1. non-crystalline In–Ga–Zn oxide with [In]:[Ga]:[Zn] = 3:1:1, O atom (neighbours Ga at 1.86 Å (which has 4 O), In at 2.06 Å (4 O), In at 2.18 Å (6 O)), quenched sample no. 5, free of defects, convolved with a 1 eV broadening function, energies calibrated on the observed peak of ZnO: r²SCAN with half a core hole (remark: such values missed their lab check; a learned potential made the glass) O K-edge XANES onset energy at σ = 0.25 Mb 531.54 eV, centroid energy of the O K-edge absorption spectrum between 528 and 548 eV 538.49 eV, position of the only O K-edge absorption peak 537.8 eV
2. aqueous [Fe(C9H6NO)(H2O)4]²⁺ ion, octahedral, sextet, ligand bound by 1 phenolic O and 1 ring N; ligand, in any protonation state: 8-hydroxyquinolinate: B3LYP-D4/C-PCM with no outer waters (remark: a ligand is largely a radical, so the oxidation state is only formal) bond distance between Fe and the ligand's phenolic O 1.972 Å, Fe–N(ring) distance 2.146 Å, r_min(Fe–O_water) 2.113 Å, longest Fe–OH2 bond length 2.121 Å
3. gallium zinc oxide (amorphous, 1 Ga per 1 Zn), O atom (of a hydroxyl; neighbours Ga at 1.87 Å (which has 4 O), Ga at 2.06 Å (5 O); H at 0.972 Å; 0.97 Å from the defect) at interstitial H (charge +1; as a hydroxyl; nearest metals Ga at 2.4 Å, Ga at 2.4 Å, Ga at 2.9 Å, Ga at 3.1 Å and Ga at 3.7 Å), 1 eV smearing, energy calibration from the experimental ZnO peak position: LAK with a full core hole on r²SCAN geometries (remark: not checked against measurements; a learned potential made the glass) O K-edge absorption intensity at the top of peak 1 of 2 (as a cross section) 1.61 Mb, O K-edge absorption cross section at the 2nd of 2 peaks 0.54 Mb
4. undercoordinated C site (one dangling bond, three bonds to Si) occupied by Al instead of C near the interface of SiO2 on {0001}-oriented 4H-SiC, in the 4H-SiC, 0.9 Å away from interface 2 with SiO2, C face (000-1): HSE06 hybrid DFT (remark: one site in one model; includes a wider rearrangement of the stack; its depth differs with its charge; a hybrid's energy for a metal is a doubtful reference; not checked against measurements) passivation reaction energy (negative if exothermic) exchanging atoms with fcc Al and graphite (Fermi level at mid-gap of 4H-SiC) 3.00 eV
5. Hf0.5Zr0.5O2:Ga (Pca2₁, 12.5% cation-site substitution, 3.12% of O sites vacant for charge balance), polar-phase (001) in-plane lattice, ε_∥ = +2%, this phase in its lowest-energy epitaxial orientation, single quasirandom Hf14Zr14Ga4O62 supercell: r²SCAN+rVV10 Bader charge of Ga (average) 2.00 e, Bader charge of Hf (average) 2.72 e, Bader charge of Zr (average) 2.68 e, Bader charge of O (average) -1.35 e
6. otherwise H-saturated Si(110) surface, those unreacted Si-H bonds that were held in place (8 per cell) around the step Ga(CH3)3(g) → Ga(CH3)2* + CH3* (at two bonded surface atoms (bare Si and bare Si)), 1.3 nm² surface cell: finite-field PBEsol (remark: not checked against measurements; the product may have lower forms; each bond is taken as a local mode) total infrared stretching intensity after the reaction step, polarised perpendicular to the surface 46 km/mol
7. a shorted capacitor of tetragonal (P4mm) PbZr0.5Ti0.5O3 (001) between Ru(0001) electrodes, 11 cation planes thick, ending in (Zr,Ti)O2, ordered alloy, hcp Ru strained to fit the film, abrupt single-domain model: TASK on r²SCAN+rVV10 geometries (remark: not checked against measurements) E_⊥ in the film (normal to the film plane, negative if opposing P) -1.6 MV/cm
8. cubic BN, (S_{N}–C_{N}) defect complex, q = 0: r2SCAN meta-GGA (remark: such values missed their lab check) initial-state E_B(defective) − E_B(pristine) for N 1s, averaged over 2 atoms 2.9 Å from the defect center -0.20 eV, initial-state N 1s core-level binding energy shift relative to the pristine crystal, averaged over 4 atoms at 3.4 Å from the defect center (lower value of 2 inequivalent site types at that distance) -0.29 eV, initial-state N 1s core-level binding energy shift relative to the pristine crystal, averaged over 2 atoms at 3.4 Å from the defect center (higher value of 2 inequivalent site types at that distance) 0.34 eV, initial-state N 1s core-level binding energy shift relative to the pristine crystal for an atom 3.8 Å from the defect center -0.34 eV, initial-state N 1s core-level binding energy shift relative to the pristine crystal for an atom 3.9 Å from the defect center 0.34 eV
9. beta-Si3N4, Ir_{i} defect, charge +1, spin 1, about S6 symmetry, nucleus: Si with 4 N at 1.71 to 1.76 Å, 2.81 Å from the atom with the most spin, mean of 6 alike: DD-PBE0 on HSE06 geometries (remark: the isotropic part lacks core polarization) ²⁹Si isotropic hyperfine coupling constant 0.64 MHz, anisotropic ²⁹Si hyperfine constant b (A∥ = a + 2b) -0.51 MHz
10. NbB2 in P6/mmm, #191, Ni_{i} diffusion: optB86b-vdW on r²SCAN geometries (remark: not checked against measurements) migration energy in the (001) plane 2.31 eV, migration energy for three-dimensional diffusion 2.51 eV, solution energy at the highest saddle point, relative to bulk Ni 6.85 eV, energy of the true interstitial relative to the lowest-energy configuration, in which it occupies a host site 2.12 eV, migration barrier for purely interstitial diffusion, without occupying a host lattice site 0.20 eV
11. the reaction Ru(cymene)(tmm)* → Ru(cyclo[C(C(CH3)2)CHCHC(CH3)CHCH])(tmm)* + H* on Ru(0001) precovered with 7.5 CO per nm², 1.59 nm² cell, cymene: p-cymene, tmm: trimethylenemethane: harmonic transition-state theory on rev-vdW-DF2 (remark: this method missed its lab check on clean surfaces' barriers; the barrier may be far too high, as the path may not begin at the reactant's lowest pose; may be too fast, as any rise to the separated fragments isn't counted) log10(k_f/s⁻¹) at 200 °C 4.7, log10(k_f/s⁻¹) at 300 °C 6.1, log10(k_f/s⁻¹) at 400 °C 7.1
12. Mo3Al in Pm-3n, #223, osmium impurity atoms dissolved, Δμ_i ≤ 0 and vacancy E_f ≥ 0 as the only bounds on the rich limits, no limits from other compounds: r2SCAN meta-GGA (remark: this method missed its lab check; this route is in doubt) activation energy for Mo-vacancy-mediated diffusion at equilibrium under Mo-rich conditions, referenced to the most stable site 6.52 eV, activation energy for Mo-vacancy-mediated diffusion at equilibrium under Al-rich conditions, referenced to the most stable site 6.18 eV
13. gallium zinc oxide (amorphous, 2 Ga per 1 Zn), Ga atom (with a share of the trapped electrons; neighbours O at 1.87, 1.95 and 2.01 Å; nearest metal Zn at 2.49 Å; 1.68 Å from the defect) at an O vacancy (charge 0; the missing O was bonded to 2 Ga and 1 Zn; nearest metals Zn at 1.6 Å, Ga at 1.7 Å, Ga at 2.4 Å, Ga at 3.1 Å and Ga at 3.2 Å): LAK on r²SCAN geometries (remark: such values missed their lab check; a learned potential made the glass) ⁷¹Ga quadrupole coupling C_Q (eQV_zz/h) -31.7 MHz, asymmetry η_Q of the quadrupole coupling tensor 0.53
14. wurtzite AlN, (V_{N}–S_{N}) defect complex, charge +1, spin 1/2, about C1 symmetry, nucleus: S with 4 Al at 2.21 to 2.27 Å, part of the defect, 2.27 Å from the atom with the most spin: PBEsol on HSE06 geometries ³³S nuclear quadrupole coupling constant -3.66 MHz, net unpaired spin inside the atomic Voronoi polyhedron 0.007 electrons
15. Cu(110) with no preadsorbed species, band of the antisymmetric C-H stretch of CH3 bonded to Si (6 modes per cell) at the reacting site after the step SiMe3(NMe2) → SiMe3* + NMe2*, 1.1 nm² surface cell: DFT (PBEsol) (remark: the product may have lower forms) avg. bond length (stretching bonds) 1.105 Å
16. RhH(CO)3 + HBr → RhH2Br(CO)3 (gas phase, oxidative addition): CCSD(T)//ωB97X-D3(BJ) (remark: the same calculation in ωB97M-V missed its lab check on activation energies; its basis overbinds saddles with such heavy atoms, so the barrier is probably too low) enthalpy barrier at 298 K with respect to the free reactants on the singlet potential energy surface 8.1 kJ mol⁻¹
17. amorphous In-Ga-Zn oxide (In:Ga:Zn = 2:3:1), O atom (bonded to 1 In and 2 Ga; to 2 In and 1 Ga without the defect; 3.57 Å from the defect) at an O vacancy (charge +2; the missing O was bonded to 1 In and 2 Ga; nearest metals In at 1.9 Å, Ga at 2.5 Å, Ga at 2.6 Å, Ga at 3.0 Å and Ga at 3.3 Å): HSE06 on r²SCAN geometries (remark: such values missed their lab check; a learned potential made the glass) ¹⁷O quadrupolar coupling constant C_Q 6.16 MHz
18. rock salt AlN with Mg on 12.5% of the cation sites and Hf on 12.5% of the cation sites, stress-free, one quasi-random Al36Mg6Hf6N48 cell: HSE06 on r²SCAN+rVV10 geometries (remark: the same calculation in r2SCAN+rVV10 missed its lab check) ΔE relative to wurtzite 138.0 meV per formula unit
19. clean rutile TiO2(110) surface, recoil ejection of O from the surface, θ = 50° from the outward normal, φ random over open azimuths, highest atom O with 2 O-Ti surface bonds, E_R = 11.1 eV, 1.15 nm² cell, T = 0 K, one trajectory: r²SCAN molecular dynamics perpendicular kinetic energy E_⊥ of O at 7.31 fs 3.43 eV, perpendicular kinetic energy E_⊥ of O at 17.29 fs 1.33 eV, perpendicular kinetic energy E_⊥ of O at 34.46 fs 0.38 eV, perpendicular kinetic energy E_⊥ of O at 59.36 fs 0.35 eV, perpendicular kinetic energy E_⊥ of O at 83.94 fs 0.28 eV
20. zinc blende GaAs in F-43m, #216, (Zn_{Ga}–Ga_{As}) defect complex, most favourable atomic arrangement for each defect charge: r2SCAN meta-GGA P_min (q = -1, E_F at VBM), lowest principal value of the elastic dipole tensor P_ij (P > 0 for expansion) -3.9 eV, intermediate principal value of the elastic dipole tensor (positive = expansive) for charge state -1, Fermi level at the VBM 5.7 eV, P_max(q = -1, E_F = E_VBM), largest eigenvalue of the elastic dipole tensor (positive = expansion) 5.7 eV
21. reaction Ir(EtCp)(cod)* + O* → Ir(cyclo[CCH2CH2CHCHCH2CH2CH])(EtCp)* + OH* on Ir(100), cod: 1,5-cyclooctadiene: RPBE//rev-vdW-DF2 (remark: this method puts whole depositions too far uphill; an adsorbate's ring lies on the surface, and has nearly left its metal) reaction energy with each species adsorbed separately -1.82 eV
22. bare (0001)-oriented rhenium surface, ordered monolayer of the amine C18H39N (R-NH2 → RNH2*, R = octadecyl), 4.36 molecules per square nanometre, with 2 in the computational cell: rev-vdW-DF2 number of gauche defects in the chains 0 per cell, average number of bonds between adsorbate and surface, N_b 1 per molecule, bond length ⟨r(N_mol–Re_surf)⟩ 2.33 Å
23. hydroxylated bixbyite Y2O3(111), with 3.1 bridging OH per nm², etch step HBr(g) → Br (on 1 Y) + H (on 1 O) (HBr splitting its H-Br bond, starting over Y and O), 1.94 nm² supercell: r²SCAN+rVV10 zero-point contribution to the reaction energy, referenced to the separated reactants and taken to the product 0.15 eV
24. fluorinated (-111)-oriented slab of monoclinic HfO2 with 18.3 × 10¹⁴ fluorine atoms per cm², reaction Hf* + 4 F* + 2 PMe3(g) → Hf vacancy + HfF4(PMe3)2(g) at a top Hf atom (originally bonded to 6 F; already out on the surface, 6.3 Å from its lattice site), after surface restructuring, in a cell of 1.31 nm²: RPBE//r²SCAN+rVV10 (remark: not checked against measurements; the surface has many rebuilt forms, and lower ones may exist; the surface is metastable, as it has a lower form) overall reaction energy per removed atom 0.15 eV
25. the reaction Ru(tmm)(CO)3* → Ru(CO)3* + tmm* on Al/Ru-terminated RuAl(110), tmm: trimethylenemethane: harmonic transition-state theory on optB88-vdW//rev-vdW-DF2 (remark: the same calculation in rev-vdW-DF2 missed its lab check on barriers; DFT didn't follow the whole path) log10 of the backward rate constant in site⁻¹ s⁻¹ at 300 °C and unit coverages 2.4, log10 of the reaction probability per incident gas molecule at 300 °C 0.0
26. RuTi in Pm-3m, #221, Si_{Ti} defect: r2SCAN meta-GGA QTAIM atomic charge q(Si) 0.15 e, local magnetic moment on Si 0 Bohr magnetons, V_rel -4.6 Å3, d_min(Si-Ru) 2.63 Å, d_min(Si-Ti) 3.02 Å
27. bilayer of H-WSTe (S-W-Te from the bottom) on H-WSTe (Te-W-S from the bottom) in AbA BcB stacking, stacking sequence read from the bottom up, capital letters denote anions: DFT-LDA (remark: not checked against measurements) theoretical VBM–CBM gap 0.3 eV
28. indium zinc oxide (amorphous, 1 In per 1 Zn), O atom (neighbours In at 2.11 Å (which has 5 O), In at 2.12 Å (6 O), In at 2.15 Å (4 O); 2.46 Å from the defect) at interstitial H (charge -1; as H on metal; nearest metals In at 1.9 Å, In at 2.0 Å, In at 2.6 Å, In at 3.2 Å and In at 3.5 Å): HSE06 on r²SCAN geometries (remark: such values missed their lab check; a learned potential made the glass; usually not the lowest form at this charge) ¹⁷O quadrupolar coupling constant C_Q 3.93 MHz, asymmetry η_Q of the quadrupole coupling tensor 0.39
29. MoF5 adsorbed on Mo(110) precovered with 7.1 CH3 per nm², 1.12 nm² cell: RPBE//rev-vdW-DF2 (remark: the same calculation in rev-vdW-DF2 missed its lab check on clean surfaces; the layer rearranges into a higher form than its reference, and a lower one may exist; an adsorbed state may be short-lived; it may split as it lands) change in adsorption energy relative to the clean surface (positive = weaker binding) 2.20 eV
30. gaseous Sb(N(CH3)2)2(C2H5): ωB97X-D3(BJ) total dipole moment 0.64 D
31. inward diffusion of O at the Co/Si-terminated CoSi(100) surface, the most weakly bound atom of an adsorbed layer of 10.3 O atoms/nm² (8 per cell), with the others left on the surface, from its most stable site up to 2.15 Å deep to that 2.15 to 4.3 Å deep: RPBE on rescaled rev-vdW-DF2 geometries (remark: not checked against measurements; not the effective barrier, as the route passes a lower minimum that would trap the atom) saddle-point energy relative to the initial site, ZPE not included 2.43 eV
32. amorphous InGaZnO4 (cooled at 3 K/ps), In atom (bonded to 6 O; 3.70 Å from the defect) at an O vacancy with one H 4.4 Å away (charge +1; as H on metal; the missing O was bonded to 2 Ga and 1 Zn; the metals nearest to the vacant site are Ga at 1.8 Å, Ga at 2.0 Å, Zn at 2.7 Å, Zn at 2.9 Å and Zn at 3.2 Å): HSE06 on r²SCAN geometries (remark: such values missed their lab check, which had only other elements; a learned potential made the glass) ¹¹⁵In quadrupole coupling C_Q (eQV_zz/h) 199 MHz